Computed values

We ran PBEsol on the band of the O-H stretch of hydrogen-bonded OH bonded to Si (one mode per cell) at the reacting site after the step O-HfCl3* + iPrOH → O-HfCl2(OiPr)* + HCl (earlier: HfCl4 binds at O-H and loses Cl as HCl) on α-cristobalite SiO2(101) with 4.9 single silanols per nm² (1.6 nm² cell) (remark: not checked against measurements; another conformer than in r2SCAN+rVV10; the product may have lower forms) and found that its per-cell infrared absorption intensity for light polarized normal to the surface is 160 km/mol.

We ran PBEsol on the band of the Ge-B stretch of BH2 bonded to two Ge (the higher in wavenumber of 2 such; one mode per cell) at the reacting site after the step BH3(g) → BH2* + H* (at the two atoms of one dimer (bare Ge and bare Ge)) on adsorbate-free Si(001)-(2x1) (slab model with a cell area of 2.4 nm²) (remark: not checked against measurements; the product may have lower forms) and found that its per-cell infrared absorption intensity for light polarized normal to the surface is 0.4 km/mol.